First-principles data

| formula | space group | case | functional | remark | result |
|---|---|---|---|---|---|
| InGaZnO4 | P2/m | interstitial B, with its cations ordered, in the lowest form on its migration path | DFT-r2SCAN | a rival form or path lies close; not checked against measurements | min eig(P_ij), elastic dipole tensor, q = +3, E_F − E_VBM = 0 (positive for expansion) 6.4 eV; elastic dipole tensor, middle principal component, q = +3, E_F at VBM, positive if the defect expands the lattice 13.9 eV; largest eigenvalue of the defect force-dipole tensor at charge +3, with the Fermi level at the valence band edge (positive when the defect expands the lattice) 34.7 eV |
| a-InZnO (In:Zn = 1:3) | - | defect-free, quenched sample 4 | HSE06 ΔSCF on r²SCAN geometries | such values missed their lab check; a learned potential made the glass | change in the mean O 1s − In 3d binding energy difference relative to crystalline In2O3 0.01 eV; change in the mean O 1s − Zn 2p binding energy difference relative to crystalline ZnO -0.49 eV |
| hexafluorobutadiene adsorbed on β-Si3N4(0001) with 6.0 NH2 and 6.0 NH per nm² | - | coverage 0.67 per nm², intact | HSE06-D3//r²SCAN+rVV10 | not checked against measurements | energy of adsorption, negative when adsorption is favorable -0.36 eV |
| formation of surface-bound Al(Me-amd) and C2H5 species from adsorbed Al(Me-amd)(C2H5) on the Al/Rh-terminated (110) facet of RhAl | - | Me-amd: N,N'-dimethylacetamidinate | rev-vdW-DF2 | this method missed its lab check | activation barrier relative to the adsorbed reactant 0.68 eV |
| monoclinic Al7BN8 | Cm | point defect In_Al, an ordered alloy, on the 4b site with 4 N neighbours at a mean 1.90 Å | r²SCAN with HSE06 band edges | the carriers may be the host's own; a charge may not be stable; the host's gap may be too narrow | trap level E_t − E_v (0/−1) 4.76 eV; trap depth E_c − E_t (0/−1) 0.32 eV |
| hydrogenated amorphous silicon carbon nitride (SiCN:H) with 21 at.% H (model composition Si46N32C26H28) | - | one CO molecule | rev-vdW-DF2 on r²SCAN+rVV10 geometries | not checked against measurements; the glass is a bond-switching model; for the intact gas, which may also react with the glass; in some cells counted from a lower form of the glass | solution energy at the most stable site (relative to the free gas, negative if bound, median of 5 cells) -0.31 eV |
| the reaction Ir(acac)3* → Ir(CH3C(O)CC(CH3)O)(acac)2* + H* on Ir(111) precovered with 1.2 acac per nm² | - | 1.61 nm² cell, acac: acetylacetonate | harmonic transition-state theory on RPBE//rev-vdW-DF2 | may be too fast, as any rise to the separated fragments isn't counted; the reactant is unbound in this method, so this means little | log10 of the forward rate constant in s⁻¹ at 200 °C 10.9; log10 of the forward rate constant in s⁻¹ at 300 °C 11.3; log10 of the forward rate constant in s⁻¹ at 400 °C 11.7 |
| amorphous In-Ga-Zn oxide (In:Ga:Zn = 1:3:6) | - | Ga atom (bonded to 5 O at 1.83 to 2.21 Å), defect-free, quenched sample 2 | DFT-r2SCAN | such values missed their lab check; a learned potential made the glass | C_Q(⁷¹Ga) -22.5 MHz; η (EFG) 0.74 |